Calculated properties

Crystal, Symmetry, Method, net spin moment [μB/atom]
orthorhombic cesium zinc tin phosphide (Cs2Zn3SnP4), Ibam, r²SCAN, 0.00